tetragonal Y2HfN3 in I4/mmm was studied in rev-vdW-DF2, where its average DOS within approximately ±0.2 eV of the Fermi level equals 0.183 states/eV per atom.
orthorhombic PdNi2AgSn2 in Cmmm (+2.4% (100) biaxial strain, out-of-plane dimension fixed) was studied in AM05, where its average DOS within approximately ±0.2 eV of the Fermi level equals 0.530 states/eV per atom, its ΔE vs. the undeformed cell equals 15.55 meV atom⁻¹ and its mean biaxial stress (tension positive) equals 5.683 GPa.
Within BEEF-vdW, CuAl2-type Ta2Ni in I4/mcm ((001) plane strained biaxially by +1.5%) is found to have an average DOS within approximately ±0.2 eV of the Fermi level of 1.010 states/eV per atom, a ΔE vs. the undeformed cell of 8.580 meV atom⁻¹ and a mean biaxial stress (tension positive) of 5.782 GPa.
tetragonal Al2Si in P4/nmm was studied in vdW-DF2, where its average DOS within approximately ±0.2 eV of the Fermi level equals 0.431 states/eV per atom.
tetragonal Mo3Au2 in I4/mmm was studied in HSE12, where its average DOS within approximately ±0.2 eV of the Fermi level equals 0.390 states/eV per atom.
Within MVS, orthorhombic ordered Hf3Te0.5Se1.5 in Amm2 is found to have an average DOS within approximately ±0.2 eV of the Fermi level of 0.287 states/eV per atom.
hexagonal ordered Ti0.5Hf0.5S2 in P-6m2 was studied in DFT-LDA, where its average DOS within approximately ±0.2 eV of the Fermi level equals 0.399 states/eV per atom.
orthorhombic Gd2MnFe2 in Immm (7.5 GPa) was studied in PBEsol+SOC, where its average DOS within approximately ±0.2 eV of the Fermi level equals 1.049 states/eV per atom, its largest local magnetic moment (spin contribution) equals 6.841 μ_B and its largest orbital moment magnitude on any atom equals 0.020 μ_B.
wurtzite indium bismuthide was studied in r2SCAN meta-GGA, where its average DOS within approximately ±0.2 eV of the Fermi level equals 0.046 states/eV per atom and its ΔE (vs. P4/nmm phase) equals -42.60 meV atom⁻¹.
Within HSE06 hybrid DFT, tetragonal TiCo2Al2 in I4/mmm (4 GPa) (remark: doubtful: it relaxed to a cell whose proportions differ from the given one's by over 8%) is found to have an average DOS within approximately ±0.2 eV of the Fermi level of 0.434 states/eV per atom, a spin polarization near the Fermi level of -19.27 % and a largest local magnetic moment (spin contribution) of 1.834 μ_B.
tetragonal RhNi2Ag3 in P4/mmm (cell parameters taken from RhNi2Zn3) was studied in DFT (PBEsol), where its average DOS within approximately ±0.2 eV of the Fermi level equals 1.273 states/eV per atom, its spin polarization near the Fermi level equals -38.28 % and its largest local magnetic moment (spin contribution) equals 0.484 μ_B.
Within optB88-vdW, trigonal Ta2WTi2C5 in P3m1 (cell parameters taken from Ta2WMo2C5) is found to have an average DOS within approximately ±0.2 eV of the Fermi level of 0.599 states/eV per atom.
CuSnSb2 in Cmmm was studied in mBEEF, where its average DOS within approximately ±0.2 eV of the Fermi level equals 0.474 states/eV per atom.
Within r2SCAN meta-GGA, hexagonal NiAg2Sn2 in P-6m2 (cell parameters taken from NiCu2Sn2) is found to have an average DOS within approximately ±0.2 eV of the Fermi level of 0.226 states/eV per atom.
Within r2SCAN+SOC, tetragonal W3TiCN3 in P4mm (cell parameters taken from Hf3TiCN3) is found to have an average DOS within approximately ±0.2 eV of the Fermi level of 0.507 states/eV per atom.
TaNiGe in P-62m was studied in r2SCAN meta-GGA, where its average DOS within approximately ±0.2 eV of the Fermi level equals 0.689 states/eV per atom.